Calculated properties

[HSE06 hybrid DFT] A15 Nb3Ir, Ga replacing Ir, dopant: Ga, 12.5%: near-Fermi-level density of states (DOS, window half-width ≈ 0.4 eV) = 0.532 states/eV per atom
[r2SCAN meta-GGA] tetragonal Mo2CoNi(100) [No. 139], 3.7 Å thick: net spin moment = 0.03 μ_B/atom
[PBEsol+DMFT] orthorhombic Cu2HgSiS4 [No. 31], Mn replacing Hg, sublattice concentration 1/4: largest long-lived d-shell local moment in the paramagnetic state = 4.796 Bohr magnetons, largest instantaneous d-shell moment m_inst = 4.818 Bohr magnetons
[r2SCAN meta-GGA] monoclinic Ga5AlAsSb5 [No. 6], neutral Al antisite on the Ga site (site 1 of 5), 24-atom cell, μ_i = μ_i(pure element): defect formation enthalpy ΔH_f = -0.13 eV
[PBEsol+DMFT] monoclinic Cu4TiSiSe2Te4 [No. 8]: calculated bandgap = 0.00 eV
[GGA-PBEsol] YInCu2Sn2S6 [C2]: electron band mass = 0.47 m_e
[HSE06 hybrid DFT] triclinic Pb3CdSn2Se6 [No. 1], Li replacing Pb (site 1 of 3), sublattice concentration 1/6: calculated largest E_g near the Fermi energy = 0.651 eV, calculated occupied-unoccupied gap = 0.000 eV
[r2SCAN meta-GGA] trigonal KCdBiCl6(11-20) [No. 149], 6.9 Å thick: ⟨d_NN⟩ = 2.568 Å, slab thickness between the outermost nuclei = 6.015 Å, smallest interatomic separation = 2.381 Å